Computed values

Formula, Symmetry, System, Functional, Remark, Result
Ni2GeSi, "Pmc21, orthorhombic", "(010) surface plane, 16.9 Å thick film", r2SCAN+rVV10, -, density of states at the Fermi energy 0.432 states/eV per atom
TaMo, Cmmm, "(100) surface, 11.3 Å film", RPBE, -, density of states at the Fermi energy 1.127 states/eV per atom
Si2CGe, "R3m, rhombohedral", "(11-20) surface plane, 5.2 Å thick film", PBE, -, density of states at the Fermi energy 0.364 states/eV per atom
CoB (cobalt monoboride), "Pnma, orthorhombic", "(001) surface plane, 5.8 Å thick film", PBE, -, density of states at the Fermi energy 0.857 states/eV per atom
hexagonal silver(I) oxide, "P-3m1, trigonal", -, PBE, -, density of states at the Fermi energy 0.691 states/eV per atom; mean carrier speed at the Fermi energy 3.515 10⁵ m/s
ScTaRu2, Fm-3m, "(110) surface, 4.4 Å film", PBEsol, doubtful, density of states at the Fermi energy 0.502 states/eV per atom
PdAg2, "Immm, orthorhombic", "(001) surface plane, 13.0 Å thick film", revPBE, -, density of states at the Fermi energy 0.345 states/eV per atom
CsCl-type MgSc, -, "(110) surface plane, 12.6 Å thick film", PBEsol, -, density of states at the Fermi energy 1.326 states/eV per atom
TiPS3, "R-3, rhombohedral", "ultrathin sheet, 1 layer thick", r2SCAN, doubtful, density of states at the Fermi energy 0.250 states/eV per atom; spin polarisation in the vicinity of the Fermi level -87.42 %; highest spin moment of any atom 0.761 μB
Hf2CoNi3Si4, "Cm, monoclinic", "(010) surface plane, 7.4 Å thick film", r2SCAN, "doubtful: the cells may differ in a second way, such as a distortion that only some of them made, so their differences needn't come from the stated change", density of states at the Fermi energy 0.612 states/eV per atom
PtRu2GaAl2, Cmmm, "(100) surface, 8.5 Å film", LDA, -, density of states at the Fermi energy 0.554 states/eV per atom
HfMoP2, Imm2, "(010) surface, 5.1 Å film", PBE, -, density of states at the Fermi energy 0.816 states/eV per atom
SnCuO2, "P4mm, tetragonal", "ultrathin sheet, 2-layer-thick film", LDA, doubtful, density of states at the Fermi energy 0.264 states/eV per atom
TaTiSi2, Pmc21, "(010) surface, 5.0 Å film", r2SCAN+SOC, -, density of states at the Fermi energy 0.942 states/eV per atom
ScNbC2, R-3m, "(11-20) surface, 6.4 Å film", r2SCAN, -, density of states at the Fermi energy 0.122 states/eV per atom
CoFe, -, "(110) film, about 12 Å thick, with Ru for the outermost Fe", r2SCAN, -, density of states at the Fermi energy 0.396 states/eV per atom; spin polarisation in the vicinity of the Fermi level -20.30 %; highest spin moment of any atom 3.101 μB
L12 FeNi3, "Pm-3m, cubic", "(111) surface plane, 4.0 Å thick film", LDA, doubtful, density of states at the Fermi energy 1.337 states/eV per atom
Ag (silver), "Fm-3m, cubic", -, PBEsol, -, density of states at the Fermi energy 0.264 states/eV per atom; mean carrier speed at the Fermi energy 14.22 10⁵ m/s
PtNiGe2, "Pmn21, orthorhombic", "(100) surface plane, 5.5 Å thick film", optB88-vdW, -, density of states at the Fermi energy 0.648 states/eV per atom
fcc nickel, -, "(001) surface plane, 8.7 Å thick film", PBE, -, density of states at the Fermi energy 1.691 states/eV per atom; spin polarisation in the vicinity of the Fermi level -81.31 %; highest spin moment of any atom 0.718 μB
bcc indium, -, -, LDA, -, density of states at the Fermi energy 0.469 states/eV per atom; mean carrier speed at the Fermi energy 14.32 10⁵ m/s
RuCo2, "P-3m1, trigonal", -, PBE, not the ground state, density of states at the Fermi energy 1.365 states/eV per atom; mean carrier speed at the Fermi energy 3.389 10⁵ m/s; spin polarisation in the vicinity of the Fermi level -23.72 %; highest spin moment of any atom 1.418 μB
NbSnSeS3, "Pm, monoclinic", "ultrathin sheet, 2-layer-thick film", LDA, -, density of states at the Fermi energy 0.457 states/eV per atom
Mn3Pt, "P63/mmc, hexagonal", "(10-10) surface plane, 8.9 Å thick film", PBE, doubtful, density of states at the Fermi energy 0.802 states/eV per atom